According to DFT (r2SCAN), the Si-doped Σ17(530)[001] symmetric tilt grain boundary in bcc Mo (substituting for Mo, 3.46 solute atoms per nm²) has a shortest Si-Mo distance of 2.42 Å, a Bader charge of the Si solute of -0.49 e and an expansion normal to the boundary, relative to the clean one of -0.17 Å.